## CaAu$_{2}$Si$_{2}$ in I4/mmm
PBEsol with spin–orbit coupling results
phonon-limited resistivity at 300 K: 15 μΩ cm

## Sr$_{2}$Mg$_{3}$Pd$_{2}$ in C2/m
r2SCAN meta-GGA results
phonon-limited resistivity at 300 K: 17 μΩ cm

## V$_{6}$SnSb in Pm-3
PBEsol with spin–orbit coupling results
phonon-limited resistivity at 300 K: 86 μΩ cm

## D019 WIr$_{3}$
PBEsol with spin–orbit coupling results
phonon-limited resistivity at 300 K: 20 μΩ cm

## Pt$_{6}$CuGa in Fm-3m
PBEsol with spin–orbit coupling results
phonon-limited resistivity at 300 K: 38 μΩ cm

## Sr$_{2}$Pt$_{2}$Cu in Immm
r2SCAN meta-GGA results
phonon-limited resistivity at 300 K: 13 μΩ cm

## La$_{2}$Y$_{2}$Rh$_{3}$ in I2$_{1}$3
r2SCAN meta-GGA results
phonon-limited resistivity at 300 K: 130 μΩ cm

## FePd$_{5}$ in Cmmm
DFT (PBEsol) results
phonon-limited resistivity at 300 K: 5 μΩ cm

## Hf$_{4}$GaGe in I422
PBEsol with spin–orbit coupling results
phonon-limited resistivity at 300 K: 33 μΩ cm

## NiIr$_{8}$ in I4/mmm
PBEsol with spin–orbit coupling results
phonon-limited resistivity at 300 K: 19 μΩ cm

## MgCu2-type BaPd$_{2}$
r2SCAN meta-GGA results
phonon-limited resistivity at 300 K: 37 μΩ cm

## Ni4ErB in P6/mmm, no. 191
r2SCAN meta-GGA results
phonon-limited resistivity at 300 K: 18 μΩ cm